[r2SCAN+U] fresnoite-type V3Rb2O8, at a temperature of 300 K: lattice thermal conductivity κL in the a direction = 1.3 W/m-K, κL,b = 1.3 W/m-K, κ_lat (c axis) = 0.42 W/m-K
[r2SCAN+U] WMnCoO6 (P-31c), at a temperature of 600 K: lattice thermal conductivity κL in the a direction = 4.0 W/m-K, κL,b = 4.0 W/m-K, κ_lat (c axis) = 2.8 W/m-K
[r²SCAN] NbIrBa2O6 (Fm-3m), at a temperature of 600 K: lattice thermal conductivity = 4.4 W/m-K, phonon thermal conductivity of the isotopically pure crystal = 4.5 W/m-K, lattice thermal conductivity of a polycrystal with 100 nm grains = 3.5 W/m-K, lattice component of thermal diffusivity = 1.5 mm²/s, CV per unit volume = 2.91 MJ/(m³ K), heat-capacity-weighted mean anharmonic linewidth relative to frequency (%) = 3.6
[r²SCAN] AlIrMnTa (F-43m), at a temperature of 300 K: lattice thermal conductivity = 28 W/m-K, phonon thermal conductivity of the isotopically pure crystal = 29 W/m-K, lattice thermal conductivity of a polycrystal with 100 nm grains = 14 W/m-K, lattice component of thermal diffusivity = 11 mm²/s, CV per unit volume = 2.67 MJ/(m³ K), heat-capacity-weighted mean anharmonic linewidth relative to frequency (%) = 0.29
[r²SCAN] SrB2C2 (I4/mcm), at a temperature of 300 K: lattice thermal conductivity κL in the a direction = 45 W/m-K, κL,b = 45 W/m-K, κ_lat (c axis) = 15 W/m-K
[r²SCAN] DyPdBi (F-43m), at 600 K: lattice thermal conductivity = 3.3 W/m-K, phonon thermal conductivity of the isotopically pure crystal = 3.3 W/m-K, lattice thermal conductivity of a polycrystal with 100 nm grains = 2.4 W/m-K, lattice component of thermal diffusivity = 2.0 mm²/s, CV per unit volume = 1.67 MJ/(m³ K), heat-capacity-weighted mean anharmonic linewidth relative to frequency (%) = 1.9
[r²SCAN] NiBiIO6 (P-31c), at a temperature of 600 K: lattice thermal conductivity κL in the a direction = 2.7 W/m-K, κL,b = 2.7 W/m-K, κ_lat (c axis) = 2.3 W/m-K
[r2SCAN+U] alpha-diiron trioxide, at a temperature of 600 K: lattice thermal conductivity = 6.7 W/m-K, phonon thermal conductivity of the isotopically pure crystal = 6.7 W/m-K, lattice thermal conductivity of a polycrystal with 100 nm grains = 4.9 W/m-K, lattice component of thermal diffusivity = 1.8 mm²/s, CV per unit volume = 3.80 MJ/(m³ K), heat-capacity-weighted mean anharmonic linewidth relative to frequency (%) = 4.2